{"formula": "tetragonal ordered Zr0.5Ti0.5GeTe", "sg": "No. 99", "case": "Zr_Ti (q = 0), 24-atom cell, from the pure elements", "xc": "DFT-HSE06", "remark": "doubtful: it includes the strain energy of another functional's geometry", "defect formation energy [eV]": -0.70}
{"formula": "hexagonal Al3Nb2Rh", "sg": "No. 194", "case": "V_Rh (q = 0), 36-atom cell, from the pure elements", "xc": "MACE-MPA-0 (machine-learned potential)", "defect formation energy [eV]": 2.76}
{"formula": "alpha-CaB2H8", "sg": "Fddd", "case": "neutral Li interstitial, 44-atom cell, from the pure elements", "xc": "SevenNet-0 (machine-learned potential)", "defect formation energy [eV]": -1.47}
{"formula": "orthorhombic ordered GaP0.75As0.125Sb0.125", "sg": "No. 38", "case": "V_Ga (q = 0) (next to 3 P and 1 Sb), 32-atom cell, from the pure elements", "xc": "DFT-PBEsol", "defect formation energy [eV]": 2.69}
{"formula": "rhombohedral Au3Bi2KRb2", "sg": "No. 166", "case": "V_Au (q = 0), 32-atom cell, from the pure elements", "xc": "DFT-HSE06", "remark": "doubtful: it includes the strain energy of another functional's geometry", "defect formation energy [eV]": 1.00}
{"formula": "tetragonal HfTi2Zn3", "sg": "No. 123", "case": "Hf_Ti (q = 0), 24-atom cell, from the pure elements", "xc": "optB88-vdW", "remark": "doubtful: it includes the strain energy of another functional's geometry", "defect formation energy [eV]": 0.11}
{"formula": "orthorhombic Ga2Sc5Si", "sg": "No. 69", "case": "Sc_Ga (q = 0), 32-atom cell, from the pure elements", "xc": "MS0", "remark": "doubtful: it includes the strain energy of another functional's geometry", "defect formation energy [eV]": 3.37}
{"formula": "HgGa2S2Se2", "sg": "P1", "case": "neutral Ga vacancy (site 1 of 2), 35-atom cell, from the pure elements", "xc": "MACE-MPA-0 (machine-learned potential)", "defect formation energy [eV]": 3.60}
{"formula": "YPdTl", "sg": "P31m", "case": "neutral Pd vacancy (next to 3 Tl and 6 Y), 27-atom cell, from the pure elements", "xc": "DFT-r2SCAN", "defect formation energy [eV]": 1.83}
{"formula": "FeB2O4", "sg": "C2/c", "case": "neutral B-on-Fe antisite, 28-atom cell, from the pure elements", "xc": "DFT-HSE06", "remark": "not the ground state; doubtful: two programs disagree under PBEsol", "defect formation energy [eV]": 4.05}
{"formula": "tetragonal CaMg6Y", "sg": "No. 123", "case": "Y_Mg (q = 0) (site 2 of 2), 32-atom cell, from the pure elements", "xc": "DFT-PBEsol", "defect formation energy [eV]": 0.29}
{"formula": "YRh2PdGa4", "sg": "R-3m", "case": "neutral Ga-on-Pd antisite, 32-atom cell, from the pure elements", "xc": "DFT-PBEsol", "defect formation energy [eV]": 2.01}